Sr2Ag2Ga(100) surface (space group C2/c), 20.0 Å film
functional: HSE
calculated E_gap: 0.00 eV

AlB2P2As, (100) thin film, about 9 Å thick (on the ordered crystal's own axes)
functional: mTASK
calculated E_gap: 0.00 eV

BeGePAs (space group Cc), substitutional Sb on the P site, 1 in 8
functional: rev-vdW-DF2
remark: doubtful: it includes the strain energy of another functional's geometry
substitution energy E_sub: 1.09 eV

Zr2PdZn2 (space group P4/mbm)
functional: r²SCAN
volume: 17.7 Å³/atom

Sc8P2As2BiSb3 (space group C2/m)
functional: r²SCAN
crystallographic density D_x: 5.235 g/cc
⟨d_NN⟩: 2.768 Å
unit-cell parameter a: 11.33 Å
unit-cell edge length b: 11.32 Å
lattice constant c: 7.957 Å
lattice angle β of the conventional cell: 134.6 °

SrY2F8 (space group C2/m)
functional: HSE
volume: 13.3 Å³/atom

Ni2CuSb, (110) film, about 10 Å thick
functional: r²SCAN
density of electronic states g(E) within roughly 0.2 eV on either side of the Fermi level: 0.579 states/eV per atom

BaIn2Te4(101) surface (space group P4/nbm), 10.9 Å film
functional: r²SCAN+D4
surface energy: 0.49 J/m²